{"compound": "Sc₂O₂Se", "space_group": "I4/mmm", "system": "at 15 gigapascals", "method": "GGA-PBEsol", "mean electron effective mass [electron masses]": 3.64}